{"formula": "AuPTe2", "sg": "Pm", "xc": "rev-vdW-DF2", "bulk modulus [GPa]": 23}
{"formula": "monoclinic ordered Ta1.5Nb0.5O5", "sg": "Cm, no. 8", "case": "(001)-plane biaxial strain: +1.6%", "xc": "HSE06 hybrid DFT", "longest distance from O to its first shell of neighbours [Å]": 2.172, "strain normal to the (001) plane [%]": -0.943}
{"formula": "tetragonal Na2HCl", "sg": "P4/mmm, no. 123", "xc": "GGA-PBEsol", "elastic Debye temperature [K]": 370.5}
{"formula": "orthorhombic FeCoPtMn5", "sg": "Pmm2, no. 25", "xc": "GGA-PBEsol", "remark": "doubtful", "net moment [μB per atom]": 0.17}
{"formula": "Ir3PtNi2", "sg": "P3m1", "xc": "SevenNet-l3i5 (machine-learned potential)", "bulk modulus [GPa]": 262}
{"formula": "triclinic C14H16Cu2N8S4", "sg": "P-1, no. 2", "case": "pressure: 1 GPa", "xc": "HSE06+D3(BJ)", "largest spin moment on one atom [μB]": 0.592}
{"formula": "ZrP2O6H2", "sg": "P-3m1", "case": "+1.6% biaxial strain in the (0001) plane, other dimensions held", "xc": "r2SCANh", "calculated smallest direct gap [eV]": 5.664}
{"formula": "tetragonal BaCaCuZn4Ge3", "sg": "P-4m2, no. 115", "xc": "GGA-PBEsol", "density of states within about 0.4 eV of the Fermi level [states/eV per atom]": 0.324}
{"formula": "InAl2B2Sb4P", "sg": "Imm2", "xc": "vdW-DF-C09", "hole mass (harmonic mean over directions) [m_e]": 0.169}
{"formula": "triclinic C7H5N3S6", "sg": "P-1, no. 2", "xc": "rVV10", "hole mass (harmonic mean over directions) [m_e]": 1.304, "shear modulus (Hill average) [GPa]": 5.73, "Young's modulus (Hill average) [GPa]": 15.38, "Poisson's ratio (Hill average)": 0.342}
{"formula": "orthorhombic TaWV2Se8", "sg": "Imm2, no. 44", "case": "spin-polarized, FM", "xc": "r2SCAN+D3(BJ)", "calculated band gap [eV]": 0.00}
{"formula": "As2S2Se", "sg": "R3m", "case": "+0.5% biaxial strain in the (0001) plane", "xc": "rev-vdW-DF2", "mean electron mass [electron masses]": 0.19}